DFT results

With DFT-r2SCAN, we obtain for rhombohedral Y2MgIrO6 (R3) a number of 4d electrons per yttrium atom in filled states of 1.2, a centre of gravity of the occupied Y 4d states with respect to the top of the valence band of -4.40 eV, a number of 5d electrons per iridium atom in filled states of 6.7, a centre of gravity of the occupied Ir 5d states with respect to the top of the valence band of -3.52 eV, a number of 2p electrons per oxygen atom in filled states of 5.0 and a centre of gravity of the occupied O 2p states with respect to the top of the valence band of -3.93 eV.
Calculations on orthorhombic Cu3Zn (Pmmn) with DFT-r2SCAN yield a number of 3d electrons per copper atom in filled states of 9.8, a centroid of the occupied Cu 3d PDOS (E_F = 0) of -3.20 eV, a number of 3d electrons per zinc atom in filled states of 10 and a centroid of the occupied Zn 3d PDOS (E_F = 0) of -7.67 eV.